Calculated properties

Q: What does DFT (r2SCAN) give for LiAs (P2_12_12_1)?
A: The magnetic moment is 0.0 μB/atom.

Q: What does HSE06+D3 give for LuCl3 (R-3)?
A: The magnetic moment is 0.0 μB/atom.